DFT results

## Nb5C4N [I4/m], (001) surface
r²SCAN results
specific surface energy: 1.52 J m⁻²

## NaLaZn2O4 [P21/c]
r²SCAN results
crystallographic density Dx: 5.80 g/cm^3
energy above the convex hull of competing phases: 32 meV atom⁻¹
cohesive energy: 4.65 eV/atom

## orthorhombic Pt2CuO3 [Cccm]
r2SCAN+rVV10 results
crystallographic density Dx: 11.55 g/cm^3
energy above the convex hull of competing phases: 26 meV atom⁻¹
cohesive energy: 4.73 eV/atom

## hexagonal SnGa2Se3 [P63mc]
HSE results
theoretical direct gap Eg^dir: 1.57 eV
theoretical Eg^SOC: 1.38 eV

## monoclinic NiMgP2O7 [P21]
r2SCAN+U results
total magnetic moment per atom: 0.00 Bohr magnetons per atom

## trigonal Rh4Ru7Li [P3m1]
GGA-PBEsol results
atomic volume: 13.4 Å³ per atom

## zinc-blende aluminium phosphide
PBEsol, with HSE06's band energies results
acoustic phonon contribution to electron resistivity (to the nearest 5%): 20 %
electron transport relaxation time τe: 120 fs
μn from full matrix elements, maximum over axes: 600 cm²/(V s)
thermopower magnitude at an electron density of 10¹⁸ cm⁻³ from the same model: 400 μV/K
DOS effective mass m*d of electrons with HSE06 band energies: 0.74 m0
electron weighted mobility μw (mobility × DOS mass^(3/2)): 390 cm²/(V s)

## monoclinic MoWCuO7 [C2]
r²SCAN results
total magnetic moment per atom: 0.00 Bohr magnetons per atom

## trigonal Sc2YSe3 [P-3m1]
isotropic Eliashberg theory in r2SCAN results
r2SCAN superconducting transition temperature from isotropic Eliashberg theory: 8.8 K

## trigonal RbCs2O [P-3m1]
r2SCAN, for the best-conducting or the mean polarisation results
remark: above a zero of ε1 at 1.22 eV that is too damped to count
lowest plasmon energy (best-conducting or mean polarization): 2.15 eV

## rhombohedral CuNi3Co3Si14 [R3], (0001) slab, no spin
r²SCAN results
specific surface energy: 1.31 J m⁻²

## tetragonal Zn4Cu4Ni [I4/mmm]
r²SCAN results
elastic shear modulus: 44 GPa
elastic modulus: 119 GPa

## monoclinic VNbO5 [C2]
r2SCAN+U results
crystallographic density Dx: 4.74 g/cm^3
energy above the convex hull of competing phases: 79 meV atom⁻¹

## tetragonal BeMgO2 [I-42d]
r²SCAN results
fraction of the positive contribution to thermal expansion canceled by modes with negative Grüneisen parameters at room temperature (r2SCAN): 14 %
r2SCAN full-QHA average linear CTE at room temperature: 4.9 ppm/K

## tetragonal ReTi2 [I4/mmm]
r²SCAN results
elastic shear modulus: 71 GPa
elastic modulus: 187 GPa

## TiOSe [P213]
r2SCAN+U results
atomic volume: 14.4 Å³ per atom